DFT results

Task: estimate the PBEsol+DMFT result for monoclinic Co-Ni-Ag compound Co₅NiAg₂ (Cm).
Answer: maximum long-time d-shell magnetic moment in the paramagnetic phase 1.200 μ_B and maximum instantaneous local moment of a d shell 1.720 μ_B

Task: estimate the HSE06 result for N substituting for B (next to 4 Ru) in Ca2Ru3CoB4 (P-4m2) (1 in 16).
Answer: substitution energy 0.9 eV

Q: What does HSE06 give for EuPt4In (F-43m)?
A: The density of states within about 0.4 eV of the Fermi energy is 0.401 states/eV per atom, the spin polarization near the Fermi level is 25.82 % and the maximum spin magnetic moment on a single atom is 6.888 μ_B.

Task: estimate the HSE12+SOC result for a thin (100)-oriented layer of sodium thallium bromide (Na₂Tl₃Br₅) (about 13 Å thick (on the ordered crystal's own axes), with In for the outermost Tl).
Answer: calculated bandgap 3.4 eV

Q: What does r2SCAN give for neutral interstitial Ar in tetragonal barium niobium oxide (BaNb₅O₈) (P4/m) (28-atom cell)?
A: The maximum host-atom displacement is 0.849 angstrom.

Task: estimate the r2SCAN+D3(BJ)-ATM result for the (100) surface of La2ScTe2S2 (I4/mmm) (9.5 Å film).
Answer: surface formation energy 0.6 J/m2

Q: What does r2SCAN give for the NiAs-type BaO(10-10) surface (P6₃/mmc) (16.2 Å film)?
A: The electron affinity is 0.5 eV.
Measurements on BaO (Fm-3m) find an electron affinity of 1.3 eV.

Q: What does PBEsol give for cubic RhAsS (P2₁3)?
A: The E_onset (α = 10 μm⁻¹) is 1.718 eV, the reflectance at 589 nm is 54.72 %, the refractive index at 589 nm is 5.589, the extinction coefficient k at 589 nm is 2.440, the refractive index at 193 nm is 1.171 and the extinction coefficient k at 193 nm is 2.141.

Task: estimate the HSE06 result for hexagonal titanium copper telluride (Ti₆CuTe₂) (P-62m).
Answer: calculated bandgap 0.0 eV

Task: estimate the HSE06 result for the (001) surface of MgSnGe2O6 (C2/c) (10.7 Å film).
Answer: nearest-neighbor distance averaged over all atoms 1.789 angstrom, film thickness t from the outermost nuclear positions 9.812 angstrom and shortest interatomic contact 1.704 angstrom

Task: estimate the PBEsol result for Cl on the S site (next to 3 W) in a sheet of tantalum tungsten tin sulfide (TaW₂SnS₈) (1 in 32).
Answer: substitution energy 0.2 eV

Task: estimate the HSE06 result for a (001) film of Sc2NiAl4Si2 (about 9 Å thick (on the ordered crystal's own axes)).
Answer: density of states within about 0.2 eV of the Fermi energy 0.489 states/eV per atom

Q: What does EV93 give for the orthorhombic Ir-Ni compound Ir₂Ni(100) surface (Immm) (12.1 Å film)?
A: The work function φ is 4.3 eV.

Task: estimate the PBEsol result for Cr on the Si site in trigonal iron silicide (Fe₂Si) (P-3m1) (1 in 12) (remark: doubtful).
Answer: density of states within about 0.4 eV of the Fermi energy 0.724 states/eV per atom, spin polarization near the Fermi level 17.04 %, cell spin magnetic moment 22.35 μ_B and maximum spin magnetic moment on a single atom 2.532 μ_B

Q: What does MACE-MPA-0 (machine-learned potential) give for a neutral vacant Y site (next to 4 Pt and 8 Si) in orthorhombic yttrium platinum silicide (Y₂PtSi₃) (Fmmm) (24-atom cell, from the pure elements)?
A: The E_f is 4.2 eV.

Task: estimate the r2SCAN result for Mn3Al9Ga (Cc) (far pair).
Answer: closest separation of the Ga atom pair 4.747 angstrom

Task: estimate the rev-vdW-DF2 result for the (110) surface of La2PdAl2 (C2/m) (8.4 Å film) (remark: doubtful: it includes the strain energy of another functional's geometry).
Answer: surface formation energy 1.2 J/m2

Q: What does r2SCAN+rVV10 give for tetragonal Ti-Co-Pd compound Ti₂Co₂Pd (P4/mbm)?
A: The calculated bandgap is 0.0 eV.

Task: estimate the HSE06 result for monoclinic LaSbO₄ (C2/c).
Answer: calculated bandgap 4.2 eV

Task: estimate the mBEEF result for the orthorhombic Ti-Mo-Pt compound Ti₃MoPt(001) surface (Cmcm) (8.8 Å film).
Answer: work function φ 4.5 eV

Q: What does PBEsol give for Sn2Ge3 (C2/m)?
A: The cell parameter a is 7.368 angstrom, the lattice parameter b is 4.254 angstrom and the unit cell dimension c is 17.73 angstrom.

Task: estimate the HSE06 result for the (100) surface of Sr3Cr2O8 (C2) (4.3 Å film).
Answer: electron affinity 2.1 eV

Task: estimate the r2SCAN+rVV10 result for MoOBr3Cl (P1).
Answer: mean nearest-neighbor distance dNN(Cl) 2.303 angstrom

Q: What does PBEsol give for monoclinic scandium indium aluminum nitride (ScIn₂Al₂N₅) (Cm)?
A: The average volume per atom is 13 Å³ per atom.